Calculated properties

compound; symmetry; case; functional; remark; result
beta-Si₃N₄; -; carbon replacing silicon paired with an oxygen interstitial defect, charge state -2, C1 symmetry; RPBE at r²SCAN's lattice; further local modes may be missing; d(O–C) at the defect 1.232 Å
Co⁻ + O channel of DEA to gaseous CoO; -; -; CCSD(T)//ωB97X-D3(BJ); "not checked against measurements; some of this molecule's thresholds have a large triples correction"; thermochemical threshold at 0 K 3.43 eV
transition state of the gas-phase oxygen transfer WOF4 + CO → WF4 + CO2; -; S = 0 pathway; ωB97X-D3(BJ); -; "magnitude of ν_imag 498 cm-1; length of the additional W-C bond between the two reactants 2.06 Å; Mayer bond order (MBO) of the additional W–C bond linking the reactants 0.83; net Hirshfeld charge on the first reactant moiety -0.01 e"
rutile GeO2; P42/mnm; F on O's site next to a vacancy of Ge, charge -2, spin 1/2, about Cs symmetry, nucleus: Ge with 6 O at 1.74 to 1.97 Å, 1.91 Å from the atom with the most spin; PBEsol on HSE06 geometries; the isotropic part lacks core polarization; "a_iso(⁷³Ge) 11.5 MHz; b(⁷³Ge) (hyperfine tensor with A∥ = a + 2b) 0.22 MHz"
alpha-quartz SiO₂; -; copper replacing silicon, net spin moment: 3 μB for charge 0, 2 μB for charge -1; HSE06; -; "E(0/1−) - E_VBM 1.96 eV; E_CBM - E(0/1−) 5.86 eV"
hydroxylated alpha-phase Al₂O₃ (0001) with 15.3 × 10¹⁴ bridging OH groups per cm²; -; "C atom (in C6H16HfN2; bonded to 3 H and N; one of 2 alike) of the adsorbed product of the step O-H* + O-Hf(NEtMe)3* → (O)2Hf(NEtMe)2* + HNEtMe (earlier: Hf(NEtMe)4 binds at O-H and loses NEtMe as HNEtMe), adsorbate coverage of 0.73 per nm²"; HSE06 ΔSCF on r²SCAN+rVV10 geometries; "not checked against measurements; the product may have lower forms"; C 1s binding energy shift vs. C bound to 3 H and N in gaseous TEMAH -1.08 eV
Si; -; carbon at a substitutional site paired with indium at a substitutional site, energetically preferred configuration in each charge state; DD-r²SCAN; -; "V_rel (q = 0) -12.1 Å^3; (dE_f/dε_∥)_min over orientations, (001) biaxial strain, tension positive, q = 0 63 meV/%; maximum dE_f/dε over defect orientations for biaxial tensile strain in the (001) plane, charge state 0 111 meV/%; strain derivative of the defect formation energy for uniaxial stress along [110] (tensile strain positive), charge state 0, minimum over defect orientations 14 meV/%; strain derivative of the defect formation energy for uniaxial stress along [110] (tensile strain positive), charge state 0, maximum over defect orientations 90 meV/%"
the Σ3 (7 7 -11)/(-5 -5 13)[1-10] asymmetric tilt grain boundary in fcc Cu; -; -; LAK + Landauer transport; "the same calculation in r2SCAN missed its lab check; a lower structure may exist"; "areal resistance 0.117 fΩ m²; average reflection probability R for electrons incident from the (7 7 -11) grain 11.1 %; average reflection probability R for electrons incident from the (-5 -5 13) grain 12.2 %; Landauer G/A 0.9951 ×10¹⁵ S/m²"
hydroxylated (-111) face of monoclinic-phase HfO₂ bearing 2.3 terminal and 2.3 bridging OH groups per square nanometer; -; "surface O atom (bonded to Hf, and to Si of the adsorbate; accepting an H bond from O; level with the adsorbate-free surface's top heavy atom) beside the adsorbed product of the step O-H* + Si(nPr)(OMe)3 → O-Si(nPr)(OMe)2* + MeOH, adsorbate coverage of 0.76 per nm²"; r²SCAN on r²SCAN+rVV10 geometries; the product may have lower forms; "net Bader charge of the oxygen atom in the ground state -1.47 e; Bader charge on O in the core-hole state, including the charge of the hole -0.85 e"
gaseous SnMe3(CH2Ph); -; name: (benzyl)trimethyltin; ωB97M-V without VV10//ωB97X-D3(BJ); -; electric dipole moment 0.78 D
amorphous InGaZnO₄ surface with an OH density of 6.9 nm⁻²; -; "reaction BuSH → SBu* + H* (by S-H scission; BuSH = butanethiol), 1.16 nm² surface unit cell"; optB88-vdW//r²SCAN+rVV10; "r2SCAN+rVV10 missed its lab check on barriers; a lower path may exist; one patch of a glass that a learned potential made; the slab has a lower form"; "activation barrier relative to the adsorbed state 0.44 eV; transition-state energy relative to the separated reactants -0.59 eV"
amorphous In2O3; -; hydroxyl's O at interstitial H (charge +1); HSE06 ΔSCF on r²SCAN geometries; "a learned potential made the glass; without the cell's charged background, about 0.2 eV higher per unit of positive charge; some sites aren't minima in HSE06; some sites include a lasting rearrangement of the glass"; "O 1s XPS binding-energy shift from the element's mean in the defect-free film (16-site average) 1.63 eV; shift in O 1s core-electron binding energy (ΔCEBE) from the O average of the film without defects, minimum of 16 sites 0.88 eV; O 1s chemical shift with respect to the average O 1s binding energy in the defect-free film, highest of 16 sites 2.38 eV; O 1s XPS binding-energy shift from the element's average in the defect-free film (mean over the 4 sites 2-fold coordinated by In) 1.38 eV; O 1s XPS binding-energy shift from the element's average in the defect-free film (mean over the 11 sites 3-fold coordinated by In) 1.73 eV"
amorphous TiO₂ surface with an OH density of 4.1 nm⁻²; -; "reaction C4H12NOSi* + H* → C4H13NOSi at a full inhibitor layer of bis(dimethylamino)dimethylsilane (bound by SiMe2(NMe2)2 + H* → SiC4H12N* + C2H7N; 2.0 per nm²), 1.46 nm² surface unit cell"; transition-state theory on rev-vdW-DF2//r²SCAN+rVV10; "r2SCAN+rVV10 missed its lab check on layers' densities and losses; a higher saddle may lie on the way; one patch of a glass that a learned potential made; the loss may only thin the layer"; "log10(r_net / s⁻¹) per site at 150 °C, competing reactions neglected 3.2; log10(r_net / s⁻¹) per site at 250 °C, competing reactions neglected 4.9; log10(r_net / s⁻¹) per site at 350 °C, competing reactions neglected 6.0; log10(r_net / s⁻¹) per site at 450 °C, competing reactions neglected 6.9"
Rh; Fm-3m; Mg on Rh's site at the coherent twin boundary on (111); r2SCAN; -; "Bader charge on Mg at the site closest to the fault plane 1.62 e; distance between magnesium and its closest atom, for Mg on the site nearest the fault plane 2.703 Å; QTAIM charge of Mg at a site remote from the fault 1.61 e; Mg nearest-neighbour distance far from the fault plane 2.695 Å; ΔV_rel at a site remote from the fault plane 1.6 Å^3"
GaAs; -; chromium replacing gallium, at the chemical-potential limit giving the lowest formation energy, Δμ(Cr) = -0.75 eV, Δμ(Ga) = -0.86 eV (elemental references); r²SCAN with HSE06 band edges; not checked against measurements; "formation energy (charge +1, Fermi level at VBM) 1.14 eV; formation energy (charge 0, Fermi level at VBM) 1.42 eV; formation energy (charge -1, Fermi level at VBM) 2.23 eV; formation energy (charge -2, Fermi level at VBM) 3.90 eV; E_form (E_F at midgap) 1.42 eV"
surface reaction HCOOH(ads) + Cl(ads) → HCOO(ads) + HCl(ads) on W(110); -; -; r²SCAN+rVV10//rev-vdW-DF2; not checked against measurements; reaction energy for separately adsorbed reactants and products 1.40 eV
gas-phase dissociative ionization e⁻ + TaCl2(NMe2) → TaCl2 + NMe2⁺ + 2 e⁻; -; -; PBE0-D3(BJ)//ωB97X-D3(BJ); "not checked against measurements; a ground state's spin is unsure; the ion is taken intact, though it has a lower isomer"; thermochemical threshold at 0 K 12.57 eV
oxygen vacancy (V_O) close to the interface between amorphous HfO₂ and amorphous In₂O₃; -; 6.5 Å from interface 1 in a-In₂O₃, coordinated by 4 In; HSE06; "one site in one model; one charge is only metastable; the glass itself may hold the carrier; a charge may be bound only by the small cell; this method missed its lab check; includes rebonding"; "charge transition level above the a-In₂O₃ VBM for 0 → +1, at the fixed geometry of the initial charge state 1.78 eV; reorganization energy in the final charge state, q = 0 → +1 0.69 eV; ΔQ between the relaxed geometries of charge states +1 and 0 11.2 amu^½ Å"
gaseous VOBr3; -; name: tribromooxovanadium; r²SCAN-D4//ωB97X-D3(BJ); not checked against measurements; "first vertical ionization energy 10.41 eV; adiabatic ionisation energy 10.47 eV; electron affinity at the fixed neutral geometry 2.64 eV; AEA 3.17 eV; vertical electron detachment energy of the anion 3.46 eV"
(111)-oriented bixbyite Y₂O₃ with a bare surface; -; "surface Y atom (bonded to 6 O; 1.0 Å below the surface's top heavy atom; one of 4 alike)"; r²SCAN ΔSCF on r²SCAN+rVV10 geometries; "its lab check passed, but had no case like this; less sure for a transition metal in a compound"; "binding energy offset of the yttrium 3d5/2 photoemission peak from the substrate's own peak -0.36 eV; initial-state Y 3d5/2 chemical shift referenced to the substrate signal -0.46 eV; core-hole screening contribution to the Y 3d5/2 BE shift relative to the substrate signal 0.10 eV"
pristine (100) face of TiN; -; ordered monolayer of the thiol C2H6S (R-SH → RS* + ½ H2, R = ethyl), 3.2 molecules per square nanometre, with 2 in the computational cell; BEEF-vdW on rev-vdW-DF2 geometries; not checked against measurements; "energy change per molecule on reaction of the gas with the uncoated surface (negative if energy is released) -0.95 eV; surface work function prior to functionalisation 3.14 eV"
a-Ga₂O₃; -; "Ga atom (bonded to 5 O; 3.57 Å from the defect) at interstitial H (charge -1; as H on metal; nearest metals Ga at 1.6 Å, Ga at 1.9 Å, Ga at 2.8 Å, Ga at 2.9 Å and Ga at 2.9 Å)"; LAK on r²SCAN geometries; "such values missed their lab check; a learned potential made the glass; usually not the lowest form at this charge; the sign means little, as η is near 1"; quadrupole interaction constant C_Q of the ⁷¹Ga nucleus 16.7 MHz
dissociative electron ionisation of an isolated PH(OH) molecule into P(OH)⁺, atomic hydrogen and 2 outgoing electrons; -; -; PBE0-D3(BJ)//ωB97X-D3(BJ); not checked against measurements; thermochemical threshold at 0 K 11.57 eV
vapor-phase elimination of atomic O from WOCl₄ to give WCl₄; -; -; PBE0-D3(BJ)//ωB97X-D3(BJ); not checked against measurements; bond dissociation energy (BDE) at 0 K 5.93 eV